Simulation summary

We ran HSE06 on Li5NAt2 (space group Immm) and found that its calculated E_gap is 2.76 eV.
When EuLuAuTe3 (space group P21/m) is calculated with r2SCAN+rVV10, the calculated E_gap is 0.00 eV.
When AgCrRb2S4 (space group Fddd, No. 70) is calculated with HSE06, the calculated E_gap is 1.29 eV.
We ran HSE06 on Cr2Na3Se6Ti (space group C2/m, No. 12) and found that its calculated E_gap is 1.37 eV.
We ran r²SCAN on LiNd2Si2 (space group P4/mbm, No. 127) (remark: 4f levels left out) and found that its calculated E_gap is 0.00 eV.
When AgBr6Ca2Na (space group R3, No. 146) is calculated with HSE06, the calculated E_gap is 4.63 eV.
We ran HSE06 on Y2Ag2NpS6 (space group C2/m) and found that its calculated E_gap is 2.27 eV.
When monoclinic holmia is calculated with HSE06 (remark: 4f levels left out), the calculated E_gap is 5.63 eV. Measurements on Ho2O3 (Ia-3) find a band gap of 5.3 eV.
We ran r²SCAN on PtCu2Zn (space group P4/mmm) and found that its calculated E_gap is 0.00 eV.
When C7H5BrO2 (space group C2/c, No. 15) is calculated with r2SCAN+rVV10, the calculated E_gap is 3.37 eV.
When Cs3Pr2TbTe6 (space group C2/m, No. 12) is calculated with HSE06 (remark: 4f levels left out), the calculated E_gap is 1.89 eV.
When Ag3C6CdKN6 (space group P312, No. 149) is calculated with r²SCAN, the calculated E_gap is 2.72 eV.